At the HSE06, with r²SCAN's spin-orbit correction level, Ga₂₇As₂₅N₂ (space group P1, #1) shows a calculated energy gap of the cell's light-absorbing material of 0.78 eV.
According to PBEsol+DMFT at 600 K with a fixed double counting, BaNi₉ (space group P3̄, #147) (double counting: fixed, bands: pbesol, kelvin: 600) has a DMFT magnetic-ion character of the band-edge states (lesser of the two edge values, 0 if there is no gap or a broad band defines it) of 0.00 %.
According to HSE06, O3-type NaCrS₂ has a calculated smallest direct gap of 2.83 eV.
According to r2SCAN, SrMn2Co2Ga2Ge2 (space group P4mm) has a calculated energy band gap of 0.00 eV.
According to r2SCAN, Co₄Ni₇PtH (space group P4/mmm, #123) has a heat of formation of -0.02 eV/atom.
At the DD-r²SCANH with spin-orbit coupling level, Na₂ZnOF₂ (space group Cmc2₁, #36) shows a calculated energy band gap of 7.01 eV.
At the r²SCAN+rVV10 level, AgPtSe₂ (space group P2₁/m, #11) shows a cell volume per atom of 20.1 A^3/atom.
At the r2SCAN level, Dy₂MgS₄ (space group I4̄2d, #122) shows a ρ of 5.55 g cm⁻³ and an energy above the convex hull of competing phases of 87 meV per atom. As measured, Dy2MgS4 (MnY2S4 type, Cmc21) has a density of 5.26 g/cm³ (X-ray).
According to r²SCAN+U, Ba₂GaF₇ (space group C2/c, #15) (no spin) has a ρ of 5.12 g cm⁻³.
At the r²SCAN+U level, CaCu₃Os₄O₁₂ (space group Im3̄, #204) shows a bulk modulus B0 of 237 GPa.
According to r2SCAN, Sc₄Co₃B₄ (space group P6/mmm, #191) has a heat of formation of -0.51 eV/atom.
According to r2SCAN, TiO₂ (space group C2, #5) has a shear modulus of 28 GPa and a Young's modulus E of 66 GPa. As measured, TiO2 (phase not stated) has a Young's modulus of 283 GPa (298 K, isotropic average from single-crystal elastic constants). As measured, TiO2 (rutile, P42/mnm) has a shear modulus of 112.04 GPa (single crystal, 298 K, Hill average from single-crystal constants, ultrasonic pulse).
At the r2SCAN level, LiMnOs₃ (space group C2/m, #12) shows a cell volume per atom of 14.5 A^3/atom.
At the HSE06 level, Sr₂GaOsO₆ (space group R3̄, #148) shows a calculated energy band gap of 1.68 eV.
According to r²SCANh, Li2FeF4 (space group P4/mmm) has a calculated smallest direct gap of 3.17 eV, a ρ of 2.07 g cm⁻³ and an energy above the convex hull of competing phases of 167 meV per atom.
According to PBEsol, the (001) facet of ZrTaCo₂ (space group P2₁/m, #11) (no spin) has an E_surf of 2.00 J/m^2.